With MS-B86bl, we obtain for NbCoNiAl (P4/nmm) (remark: doubtful) a maximum atom-resolved spin moment of 1.272 μB.

With EAM (force field), we obtain for Ti4CuNi (P4/mmm) (remark: doubtful: it relaxed to a cell whose proportions differ from the given one's by over 8%; without LO-TO splitting) a highest optical phonon frequency at Γ of 275 cm-1.

Calculations on Ti3TaC3 (Cmcm) (under biaxial strain of -1.6% in the (010) plane) with DFT-r2SCAN yield a near-Fermi-level density of states (DOS, window half-width ≈ 0.4 eV) of 0.326 states/eV per atom, a strain energy of 9.674 meV atom⁻¹ and a half-trace of the in-plane stress tensor (compression negative) of -8.693 GPa.

Calculations on V2Fe3Co (P6_3/mmc) with DFT-PBEsol yield a net spin moment of 0.24 μB/atom.

With AM05+SOC, we obtain for Sn3Ge2Si3 (P3m1) (remark: doubtful: it includes the strain energy of another functional's geometry) an E_f of 0.17 eV/atom.

With DFT-HSE06, we obtain for CdMgZn3O5 (P1) (-2.4% uniaxial strain along [010]) a maximum first-shell bond length around oxygen of 2.193 Å and an average lateral strain of 0.874 %.

With optB86b-vdW, we obtain for TaCu6Al5 (Cmmm) a near-Fermi-level density of states (DOS, window half-width ≈ 0.4 eV) of 0.395 states/eV per atom.

Calculations on HfPdCu (I4mm) with DFT-PBEsol yield a C13 of 121.2 GPa, a C33 of 310.4 GPa, a C44 of 68.16 GPa and a Poisson's ratio from the Hill-averaged bulk and shear moduli of 0.336.

With M06-SX, we obtain for Cs2NaFeBr6 (Fm-3m) (remark: not the ground state) a V/N of 32.7 A^3/atom.

Calculations on InAlCl6 (C2) with HSE06+D3 yield a calculated bandgap energy of 5.31 eV.

With CAM-B3LYP, we obtain for Sr2BiI (R-3m) a calculated E_g (direct) of 4.108 eV.

With PET-MAD-S 1.6 (machine-learned potential), we obtain for ScCu5 (F-43m) an E_f of -0.18 eV/atom.

Calculations on strontium aluminum niobate (Sr2AlNbO6) (P4/mmm) (-1% uniaxial deformation along [001]) with DFT-r2SCAN yield a strain energy of 1.035 meV atom⁻¹ and a uniaxial stress (tension positive) of -2.599 GPa.

With DFT-HSE06, we obtain for NbMnAl (P6_3/mmc) a calculated bandgap energy of 0.00 eV.

With r2SCAN+D3(BJ), we obtain for NbV2Ge (Ama2) a V/N of 14.3 A^3/atom.

Calculations on Cu2InAlSe4 (Aem2) with PET-OMat-S (machine-learned potential) yield a S-wave velocity of the polycrystalline material of 2.102 km s⁻¹ and a Θ_D (elastic) of 243.6 K.